Computed values

O vacancy in the near-interface region of amorphous Al2O3 on (001)-oriented bixbyite In2O3, 4.7 Å away from interface 1, within the bixbyite In2O3
functional: HSE
remark: one site in one model; this method missed its lab check
ε(+2/+1) relative to the valence band maximum of bixbyite In2O3: 2.60 eV